r²SCAN predicts that the V_O× defect in olivine Mn₂GeO₄ (O-rich) has an E_form of 3.60 eV.
r²SCAN predicts that a (100) slab of Pb₂SnO₄ (P4₂/mbc) has an E_surf of 0.39 J/m^2.
r²SCAN gives a (20-21) slab of ZrReSi (P-62m) an E_surf of 2.74 J/m^2.
r²SCAN predicts that Sr₃Pd₂Au₃ (Cmcm) has a computed bandgap of 0.00 eV.
r²SCAN gives a (110) slab of ThB₁₂ (Fm-3m) an electron work function of 3.48 eV.
r2SCAN+rVV10 gives stannite-type CuZn₂GaSe₄ an area fraction of {001} facets in the Wulff shape of 2.2 %.
r²SCAN gives Nd2Hg7 (P-3m1) an E_f of -0.39 eV per atom.
r²SCAN gives orthorhombic perovskite HoGaO₃ a cell volume per atom of 10.9 Å^3/atom.
HSE06+D3 predicts that KAlTe₂ (I4/mcm) has a computed smallest direct band-gap energy Eg,dir of 2.58 eV, a computed band gap with SOC of 2.26 eV, a theoretical density of 4.50 g/cm^3 and a formation energy ΔEcp relative to the most competing phases of -108 meV per atom.
r2SCAN+rVV10 gives MgTi₄Co₅ (P4/mmm) a bulk modulus B of 134 GPa.
r2SCAN+U predicts that a (001) slab of tetragonal spinel ZnMn₂O₄ has a cation-site H₂O adsorption energy of -1.19 eV, a cation-site CO adsorption energy of -0.51 eV and a ΔΔE_ads(CO − H₂O) at a metal/metalloid ion site of 0.68 eV.
r2SCAN+rVV10 predicts that a (0001) slab of MoS₂ (P6₃/mmc) has an E_surf of 0.19 J/m^2.